First-principles data

Within DFT-HSE06, a platinum interstitial defect in sapphire (Al2O3) (net spin 0 μB at charge +2 and 1 μB at charge +1) (remark: such energies were too low in their lab check) is found to have a vertical emission energy for radiative electron capture at charge state +2 of 2.33 eV, a vertical absorption energy for exciting an electron from the defect at charge +1 to the conduction band of 6.20 eV, a vertical PL energy, valence band hole captured by the defect at q = +1 of 1.92 eV and a vertical photoionisation energy for hole release from charge state +2 of 5.78 eV.

H substituting for one Ru atom in the first layer of the Ru(10-11) surface (H sits at the side of the vacancy, whose formation is included) was studied in r2SCAN+rVV10 on rescaled rev-vdW-DF2 geometries (remark: the same calculation in rev-vdW-DF2 missed its lab check on pure metals), where its substitutional formation energy of H on the Ru site relative to ½ H2(g) and bulk Ru equals 0.42 eV and its seg. energy (ref. like site at depth 4.4 Å, negative favors this site) equals -2.17 eV.

Within rev-vdW-DF2, TiF4* → TiF3* + F* on Al-terminated Al3Ti(110) with 15.0 F nm⁻² preadsorbed (1.4 nm² cell) (remark: this method missed its lab check on clean surfaces' barriers; the layer has a lower arrangement that the search missed; the surface itself rearranges; the layer rearranges into a higher form than its reference, and a lower one may exist; may include a further rebuilding of the surface; a lower path, on which other bonds change too, may exist; only an estimate, as no saddle converged) is found to have a transition-state energy referenced to the vapor-phase reactant of 2.24 eV.

The removal of one surface atom as SiCl4(g) on α-quartz SiO2(0001) with 9.7 geminal silanols per nm², after replacing 6.3 OH per nm² by Cl (1.44 nm² cell) was studied in HSE06//r2SCAN+rVV10 (remark: not checked against measurements; a rebuilt layer, which a real surface needn't reach; an upper bound), where its energy cost of removal at the easiest site found, with any ligands abstracted from the surface equals 1.03 eV.

A substitutional cobalt impurity at the zirconium site in ZrO2 [P4_2/nmc, tetragonal] (with the pure elements as reservoirs) was studied in rev-vdW-DF2 with HSE06 band edges (remark: not checked against measurements), where its ΔHf (EF = E_VBM + Eg/2) equals 8.47 eV and its preferred defect charge q with the electron chemical potential at mid-gap equals -2 e.

Within r2SCAN+rVV10, the band of the antisymmetric Hf-O stretch of OH bonded to two Hf (mixed with the bend of OH bonded to two Hf; symmetric Hf-O stretch of OH bonded to two Hf; 3 modes per cell) at the reacting site before the step O-H* + MoO2Cl2 → O-MoO2Cl* + HCl on hydroxylated monoclinic HfO2(001), with 7.6 bridging OH per nm² (1.1 nm² cell) (remark: such values missed their lab check in r2SCAN+rVV10; less sure, as it couples to atoms that were held) is found to have a harmonic wavenumber of the lowest mode in the band of 483 cm-1 and a highest harmonic normal-mode frequency within the band of 520 cm-1.

an additional B atom in a-TiSi (in one cell, at the highest saddle of the easiest endless path, with nearby atoms Si 1.93, Si 2.01, Ti 2.27, Ti 2.38, Ti 2.42, Ti 2.58, Ti 2.85 Å away, without zero-point energy) was studied in DFT-r2SCAN (remark: not checked against measurements; for H in metallic glasses such barriers are mostly above the measured ones; a learned potential made the glass), where its activation energy of permeation per atom, relative to α-rhombohedral B equals 1.44 eV and its Ea for diffusion equals 2.20 eV.

Within DFT-r2SCAN, palladium interstitial migration in wurtzite BeO (path: the lowest for long-range travel within one plane, charge 0) (remark: not checked against measurements) is found to have a migration barrier at a hydrostatic volumetric strain of -1.5% of 0.653 eV, a migration barrier at a hydrostatic volumetric strain of +1.5% of 0.592 eV, an activation energy for migration under -2% biaxial strain in the (001) plane of 0.634 eV, an Em under [100] uniaxial stress at -1% strain (most favourable orientation) of 0.640 eV and an Em under [100] uniaxial stress at +1% strain (most favourable orientation) of 0.614 eV.

Within r2SCAN + T-matrix and Boltzmann transport, a substitutional tantalum impurity at the carbon site in 4H-SiC (4H polytype, quasi-cubic (k) C site, charge +3, Ta relaxed off the site, like an interstitial beside a vacancy, no free-carrier scattering, averaged over directions) (remark: this method missed its lab check on dopants that give free carriers; the defect's scattering is probably a little low; rough, as it's largely extrapolated to long waves) is found to have a κ_lat(300 K) at a defect concentration of 1×10²¹ cm⁻³ of 28.9 W m⁻¹ K⁻¹.

Within PBEsol on HSE06+D3(BJ) geometries, an S vacancy (charge -1; spin moment 1 μB; 1.5 Å into the monolayer WS2 from the interface; nearest its centre are W at 2.4 Å, W at 2.4 Å and W at 2.4 Å) in a stack of amorphous HfO2 on monolayer WS2 (remark: atoms' shifts narrowly missed their lab check; one small model of the interface) is found to have an initial-state W 4f BE with the defect minus that without it, for one atom 3.9 Å from the defect center of -0.30 eV, an initial-state O 1s BE with the defect minus that without it, for one atom 3.9 Å from the defect center of -0.06 eV, a change in W 4f binding energy on introducing the defect (initial-state model, 2-atom average at 4.0 Å from the defect centre) of -0.31 eV, an initial-state Hf 4f BE with the defect minus that without it, for one atom 4.0 Å from the defect center of -0.02 eV and an initial-state O 1s BE with the defect minus that without it, for one atom 4.3 Å from the defect center of -0.04 eV.

Within PBEsol ΔSCF on r2SCAN geometries, Be on Al's site next to Zr on Al's site in wurtzite AlN [P63mc] (charge 0, atom: N with 1 Be at 1.84 Å, 2 Al at 1.87 Å and 1 Zr at 2.01 Å, 1.8 Å from the defect) (remark: such values missed their lab check) is found to have a N 1s core-electron binding energy shift (ΔCEBE) relative to the pristine lattice of -0.36 eV.

A C atom (bonded to 3 H and Al; one of 2 alike) of intact adsorbed AlMe2Cl on Si(100)-(2×1), with one F on each dimer atom (coverage 0.85 per nm²) was studied in r2SCAN on r2SCAN+rVV10 geometries (remark: at best metastable, as a reacted form is lower), where its Bader atomic charge q(C) in the electronic ground state equals -0.74 e, its C Bader charge (core-hole state, incl. hole charge) equals -1.39 e, its ΔN_Bader of the adsorbate (core-hole state minus ground state, overestimates charge transfer) equals 0.09 and its difference between the highest and lowest initial-state C 1s shifts of like atoms equals 0.16 eV.

Within transition-state theory on ωB97M-V//r2SCAN+rVV10, the reaction O-HfCl3* + H2O → O-HfCl2(OH)* + HCl (co-reactant's ligand exchange; following O-H* + HfCl4 → O-HfCl3* + HCl; the grafted Hf is bonded to one O and one OH of the surface) on OH-covered a-InGaZnO4 with 6.9 OH nm⁻² (1.16 nm² cell) (remark: r2SCAN+rVV10 missed its lab check on barriers; a higher saddle may lie on the way; one patch of a glass that a learned potential made; other bonds change too; the products lie above the transition state; the reference surface relaxed to a lower form; the saddle may be that of another motion) is found to have a log rate (base 10, s⁻¹ per free site) with the gas at 1 Torr as the initial state, at 400 °C of 3.8, a log k (base 10, s⁻¹) referenced to the adsorbed state, T = 100 °C of -2.4, a log k (base 10, s⁻¹) referenced to the adsorbed state, T = 200 °C of 1.1, a log k (base 10, s⁻¹) referenced to the adsorbed state, T = 300 °C of 3.3 and a log k (base 10, s⁻¹) referenced to the adsorbed state, T = 400 °C of 4.9.

Within DFT-r2SCAN, an O atom (bonded to 3 In and 1 Ga; to 2 In and 1 Ga without the defect; 3.19 Å from the defect) at an O vacancy with one H 2.6 Å away (charge -1; as H on metal; the missing O was bonded to 3 In; the metals nearest to the vacant site are In at 1.9 Å, In at 2.2 Å, In at 2.3 Å, In at 2.9 Å and Zn at 3.2 Å) in a-In–Ga–Zn–O with cation ratio In:Ga:Zn = 10:1:1 (remark: not checked against measurements; a learned potential made the glass; it may ionize in a larger cell; metals trap two of the electrons, and in HSE06 such forms are almost never as stable as charge +1; without the cell's charged background, about 0.2 eV higher per unit of positive charge; with the core hole its sign may differ) is found to have an initial-state chemical shift of the O 1s binding energy from its mean in the defect-free film of 0.43 eV and an initial-state ΔBE(O 1s) vs. the same atom without the defect of 0.18 eV.

the Σ11 (113)[1-10] symmetric tilt grain boundary in fcc Ir (pulled along its normal at 0 K with the lateral lattice held, 22-site bicrystal 2.7 Å across at its narrowest with boundaries 13 Å apart, 450 eV cutoff, strain counted from the clean bicrystal's length, tension positive) was studied in DFT-r2SCAN (remark: a rearranged structure's, as it has already given way in part), where its σn at ε = 12% equals 23.2 GPa, its σn at ε = 15% equals 31.1 GPa, its σn at ε = 18% equals 36.5 GPa, its σn at ε = 21% equals 39.1 GPa and its σn at ε = 24% equals 30.6 GPa.

Within r2SCAN with half a core hole, an O atom (neighbours Zn at 1.88 Å (which has 3 O), Zn at 1.90 Å (4 O), Zn at 1.92 Å (4 O); 3.35 Å from the defect) at an O vacancy (charge 0; the missing O was bonded to 4 Zn; nearest metals Zn at 1.6 Å, Zn at 1.7 Å, Zn at 1.8 Å, Zn at 2.0 Å and Zn at 3.4 Å) in amorphous In-Zn mixed oxide with a molar In-to-Zn ratio of 1:5 (1 eV broadening, energy scale calibrated to ZnO's measured peak) (remark: not checked against measurements; a learned potential made the glass) is found to have an O K-edge XAS peak cross-section (1st of 4 peaks) of 0.74 Mb, a cross section at the 2nd of 4 maxima in the O K-edge NEXAFS of 0.99 Mb, an O K-edge absorption cross section at the 3rd of 4 peaks of 0.52 Mb and an O K-edge NEXAFS peak height (absolute cross section, 4th of 4 peaks) of 0.49 Mb.